Calculated properties

[optB88-vdW] BiLa₂O₅ in P1, triclinic, neutral missing O atom (site 4 of 5), 32-site supercell: computed largest spacing between adjacent energy levels near the Fermi level = 1.432 eV, computed electronic gap between occupied and empty levels = 1.432 eV
[HSE06] Co₇Si₆Ti₄ in Im-3m, cubic, neutral missing Si atom, supercell size: 34 atoms, reference: pure elements (remark: doubtful: it includes the strain energy of another functional's geometry): ΔEf = 3.35 eV
[PBEsol] CaCo₂PSi in I4mm, tetragonal, neutral missing Si atom, supercell size: 25 atoms, reference: pure elements: ΔEf = 3.06 eV
[r2SCAN] AlLaZn₃(100) surface in I4mm, tetragonal, 8.6 Å thin film: mean nearest-neighbour (NN) spacing = 2.639 angstrom, film thickness measured between the outermost atomic centers = 6.607 angstrom, shortest interatomic distance d_min = 2.451 angstrom
[LDA] GaMg₃(11-20) surface in P-6m2, hexagonal, 6.4 Å thin film: computed E_gap = 0.00 eV
[evGW0@PBEsol] AgF₂Na in P6₃/mmc, hexagonal, neutral Na-on-Ag antisite, 32-site supercell: computed largest spacing between adjacent energy levels near the Fermi level = 4.497 eV, computed electronic gap between occupied and empty levels = 4.497 eV
[r²SCAN+SOC] TiNi2Sn in Fm-3m, Ta substituting for Ti, 1 in 8: substitution energy = 0.89 eV
[PBEsol] Cl₈KRb₃ in P1, triclinic: cell volume per atom = 33.9 Å3/atom
[PBEsol] pyrite-type GeN2 in Pa-3: formation energy from the elements = 0.07 eV atom⁻¹
[r2SCAN] AuMgSc₂ in P4/mmm, tetragonal, neutral Mg-on-Au antisite, supercell size: 32 atoms, reference: pure elements: ΔEf = 1.85 eV
[PBEsol] TaPdNiTe3, neutral Te vacancy (next to 3 Pd and 1 Ta) in a sheet, 36-atom cell (remark: doubtful): work function = 4.50 eV
[r2SCAN] AuY₂Zn in Fm-3m, cubic (remark: doubtful): average Fermi velocity = 4.895 10⁵ m/s